[DFT-PBEsol] LaTiAl₂O₆ (space group P4/mmm, tetragonal), in the unit cell of LaYAl₂O₆: net magnetization = 0.10 μB per atom
[CHGNet 0.3.0 (machine-learned potential)] Ti₃MoRu₃Co (space group P4mm, tetragonal), ε_biax = +3% in the (100) plane: volume per atom = 14.5 Å³ per atom
[DFT-PBEsol] BaAgN (space group C2/c), +2.4% uniaxial strain along [010]: strain-induced change in total energy = 2.215 meV per atom, axial stress under uniaxial loading (tensile positive) = 1.417 GPa
[hybrid DFT (HSE06)] Eu2PBr (space group R-3m): net magnetization = 3.50 μB per atom
[rev-vdW-DF2] Pb2HgS2Br2 (space group C2/m), on the lattice of Pb2HgS2I2: calculated band gap E_g = 2.20 eV
[r2SCAN+rVV10] HfMo2S8 (space group C2/m): E_f = -0.69 eV per atom
[vdW-DF-C09] Ag₃CuSe₂ (space group R32, rhombohedral), (11-20) plane strained biaxially by -1.5%, remaining dimensions unchanged: near-Fermi-level density of states (DOS, window half-width ≈ 0.2 eV) = 0.051 states/eV per atom, strain-induced change in total energy = 5.144 meV per atom, average in-plane normal stress (+ tensile, − compressive) = -2.753 GPa
[optB88-vdW] Ir2PtNi (space group Pmm2) (remark: doubtful: it includes the strain energy of another functional's geometry): E_f = 0.01 eV per atom
[vdW-DF] TlFeSe₂ (space group C2/m, monoclinic) (remark: not the ground state; doubtful): near-Fermi-level density of states (DOS, window half-width ≈ 0.2 eV) = 0.665 states/eV per atom
[hybrid DFT (HSE06)] KAcCl₄ (space group Fd-3m, cubic): ρ_calc = 3.564 g/cc, average nearest-neighbor distance = 3.025 Å, lattice parameter along the a axis = 14.49 Å
[hybrid DFT (HSE06)] Fe2AuNi4 (space group Imm2): net magnetization = 1.34 μB per atom
[BEEF-vdW] PtTl2F6 (space group P-3m1): incompressibility = 18 GPa